According to PBEsol, the (11-20) surface of SrRuNiO6 (P312) (5.0 Å film) has a VBM depth below vacuum of 6.0 eV. At the PBEsol level, Pb3Se2Te(1 1 0) (P2/m) (11.4 Å thick) shows a VBM depth below vacuum of 4.6 eV. According to PBEsol, SrLaAsS(11-20) (R3m) (6.5 Å thick) has a VBM depth below vacuum of 3.5 eV. At the HSE06+D3(BJ) level, a free-standing 2D crystal of AgSCO3F3 (R-3) (2 layers thick) shows a VBM depth below vacuum of 8.1 eV. According to r²SCAN+rVV10, substitutional tellurium on the chlorine site (Te_Cl) in a sheet of MnSn2O2Cl2 (sublattice concentration 1/10) (remark: not the ground state) has a VBM depth below vacuum of 5.0 eV. At the HSE06 level, CaYAgS3(1 0 0) (P2_1/m) (14.6 Å thick) shows a VBM depth below vacuum of 6.0 eV. At the PBEsol level, CuHgInTe3(0 1 0) (Cm) (6.7 Å thick) shows a VBM depth below vacuum of 4.7 eV. According to HSE06, SrAg2GeS4(0 1 0) (Pmn2_1) (13.0 Å thick) has a VBM depth below vacuum of 6.4 eV. According to HSE06, the (100) surface of SrGeOSe2 (P212121) (4.6 Å film) has a VBM depth below vacuum of 6.2 eV. At the r²SCAN+D3(BJ) level, a free-standing 2D crystal of HfPt2S6 (R-3) (thickness 1 layer) shows a VBM depth below vacuum of 6.5 eV. At the HSE06 level, a sheet of TaGaOCl4 (C2) (1 layer) shows a VBM depth below vacuum of 7.5 eV. At the r²SCAN+rVV10 level, the (11-20) surface of AuCoS2 (P63/mmc) (6.6 Å film) shows a VBM depth below vacuum of 5.6 eV. At the SCAN level, substitutional chlorine on the iodine site (Cl_I) (next to 2 Mg and 1 Sr) in a sheet of SrMg2I6 (sublattice concentration 1/18) shows a VBM depth below vacuum of 6.8 eV. At the r²SCAN+D3(BJ) level, a sheet of VTeI (P21/m) (1 layer) shows a VBM depth below vacuum of 5.4 eV. At the HSE06+D3 level, a sheet of Pt4S3Se5 (Pm) (1 layer) (remark: doubtful) shows a VBM depth below vacuum of 6.2 eV. According to N12-SX, substitutional antimony on the tellurium site (Sb_Te) in a sheet of ordered MoS0.5SeTe0.5 (with 25% antimony) (remark: doubtful) has a VBM depth below vacuum of 5.5 eV. According to r2SCAN, a (100)-oriented film of Mg2TaN3 (~10 Å thick ({11-20} of the parent hexagonal lattice), outermost Mg replaced by Cd) has a VBM depth below vacuum of 5.1 eV. According to HISS+SOC, a free-standing 2D crystal of CdI2 (P-3m1) (4 layers thick) has a VBM depth below vacuum of 6.9 eV. According to HSE03, a (110)-oriented film of PbZrF6 (with a thickness of about 9 Å) has a VBM depth below vacuum of 9.4 eV. According to r2SCAN, LuSF(11-20) (R-3m) (3.9 Å thick) has a VBM depth below vacuum of 6.9 eV. According to HSE06, In2GaAsSb2(1 0 0) (I-4m2) (11.0 Å thick) has a VBM depth below vacuum of 4.9 eV. At the HSE06 level, the (100) surface of GdCuOSe (P4/nmm) (7.8 Å film) shows a VBM depth below vacuum of 4.2 eV. At the HSE06 level, ordered AlP0.5As0.5(1 0 0) (Pca2_1) (10.2 Å thick) shows a VBM depth below vacuum of 6.0 eV. At the HSE06 level, KInGe2O6(0 0 1) (C2/c) (10.9 Å thick) shows a VBM depth below vacuum of 6.9 eV. At the HSE06+D3(BJ) level, a free-standing 2D crystal of USbAsO6 (Cm) (thickness 1 layer) (remark: doubtful) shows a VBM depth below vacuum of 7.0 eV. According to r²SCAN+D3(BJ), KLiRhF6(11-20) (P312) (7.8 Å thick) has a VBM depth below vacuum of 7.2 eV. According to WC, a free-standing 2D crystal of ordered MoSe0.5Te1.5 (P2/m) (4 layers thick) has a VBM depth below vacuum of 4.8 eV. At the r2SCAN level, YWN3(0 1 0) (Pmc2_1) (17.7 Å thick) shows a VBM depth below vacuum of 5.0 eV. At the LDA level, NaYSSe(11-20) (R3m) (6.0 Å thick) shows a VBM depth below vacuum of 4.5 eV. At the r2SCAN level, BaOsCoO6(11-20) (P312) (10.2 Å thick) shows a VBM depth below vacuum of 5.8 eV. According to r2SCAN, the (100) surface of Sr2ZnWO6 (I4/m) (5.5 Å film) has a VBM depth below vacuum of 5.1 eV. At the MS-PBEl level, the (101) surface of Cu2ZnI4 (I-42m) (21.3 Å film) shows a VBM depth below vacuum of 5.2 eV.